DFT results

LAK on r2SCAN geometries predicts that an O atom (bonded to 4 In; 2.96 Å from the defect) at an O vacancy holding one H (charge +1; as H on metal; the missing O was bonded to 3 In; nearest metals In at 2.1 Å, In at 2.3 Å, In at 2.5 Å, Zn at 3.4 Å and In at 3.5 Å) in amorphous mixed oxide of indium, gallium and zinc in the atomic proportions 5:1:6 (remark: such values missed their lab check; a learned potential made the glass) has a quadrupole coupling C_Q of ¹⁷O of 3.01 MHz.
r2SCAN+rVV10 gives Zn-doped monoclinic ZrO2 (P21/c) with Zn on 3.12% of cation sites and charge-compensating vacancies on 1.56% of O sites (film constrained in plane to the (001) net of the polar phase, biaxially strained by +2%, own lowest-energy orientation, alloy modeled by one Zr31ZnO63 SQS) (remark: not checked against measurements) a shortest edge of the pseudocubic cell of 5.154 Å, a middle edge of the pseudocubic cell of 5.160 Å and a longest edge of the pseudocubic cell of 5.369 Å.
DD-RSH-CAM gives substitutional cerium on the hafnium site (Ce_Hf) in zircon-type HfSiO4 (remark: this charge state isn't settled) a distance from the Ce atom to its nearest neighbour, O (charge +2) of 2.12 Å, a displacement of the Ce atom from the lattice site (charge +2) of 0.23 Å, a distance from the Ce atom to its nearest neighbour, O (charge +1) of 2.18 Å, a displacement of the Ce atom from the lattice site (charge +1) of 0.09 Å, a distance from the Ce atom to its nearest neighbour, O (charge 0) of 2.22 Å and a displacement of the Ce atom from the lattice site (charge 0) of 0.00 Å.
DD-r2SCAN gives the tin–carbon complex (Sn_Si–C_i) in Si-I (total magnetic moment 0 μB for q = 0 and 1 μB for q = -1) (remark: from an extrapolated curve; such barriers missed their lab check, and real ones can be far lower) a classical capture barrier from the configuration-coordinate curves (hole capture at charge -1) of 1.57 eV.